DFT results

compound & symmetry & case & theory & remark & isotropic component of the ¹⁷⁷Hf hyperfine tensor [MHz] & ¹⁷⁷Hf anisotropic hyperfine parameter b (A∥ = a + 2b) [MHz] \\
\hline
monoclinic HfO2 & P21/c & C on O's site next to Sn on Hf's site, charge +1, spin 1/2, on the O site with 3 Hf at a mean 2.08 Å, about C1 symmetry, nucleus: Hf with 7 O at 2.04 to 2.25 Å, 3.07 Å from the atom with the most spin & DD-PBE0 on HSE06 geometries & this charge is never the stable one; the isotropic part lacks core polarization & 20.4 & 1.57 \\